Simulation summary

- Ni_2/α-cristobalite SiO2(101) with 4.9 single Si–OH groups per nm², most favorable adsorption geometry found, cluster unreacted with the surface: HSE06+D3(BJ)//r²SCAN+rVV10 (remark: the same calculation in r2SCAN+rVV10 missed its lab check; rests on an intact structure that is metastable against reacting with the surface) binding energy per atom relative to isolated adatoms (positive = bound) 0.85 eV, energy required to detach a single atom from the cluster onto the bare surface as an isolated adatom 1.69 eV, per-atom atomisation energy of the adsorbed cluster into gas-phase atoms, leaving the clean slab 1.50 eV
- a 5-atom Mn cluster on monolayer MoS2, lowest form found, unreacted with the surface: DFT-PBEsol (remark: the same calculation in r2SCAN+rVV10 missed its lab check) binding energy per atom relative to isolated adatoms (positive = bound) 1.21 eV, per-atom atomisation energy of the adsorbed cluster into gas-phase atoms, leaving the clean slab 2.59 eV